Simulation summary

monoclinic HfO2, pair made of a Sr atom occupying a Hf lattice site and an Y atom occupying a Hf lattice site (SrHf–YHf) / DFT-HSE06 / binding energy (Fermi energy at mid-gap, positive = bound): -0.35 eV / binding energy (Fermi energy at the conduction band edge, positive = bound): -0.35 eV
monoclinic ordered Hf0.5Zr0.5O2 (Pc, no. 7), pair made of an Al atom occupying a Hf lattice site and a La atom occupying a Hf lattice site (AlHf–LaHf), ordered mixed crystal / DFT-r2SCAN (remark: the host may rearrange around Al_Hf–La_Hf(0)) / binding energy (Al_Hf⁰ + La_Hf⁰ -> (Al_Hf–La_Hf)⁰, positive = bound): 1.23 eV
α-quartz SiO2 (P3221), As on Si's site next to a vacancy of O / PBE0 (remark: the host may rearrange around As_Si–v_O(+1)) / binding energy (As_Si⁺¹ + Vac_O⁰ -> (As_Si–Vac_O)⁺¹, positive = bound): 2.77 eV
monoclinic ZrO2, pair made of an Al atom occupying a Zr lattice site and a Hf atom occupying a Zr lattice site (AlZr–HfZr) / DFT-HSE06 / binding energy (Fermi energy at mid-gap, positive = bound): 0.01 eV / binding energy (Fermi energy at the conduction band edge, positive = bound): 0.01 eV / binding energy (neutral defects, positive = bound): 0.01 eV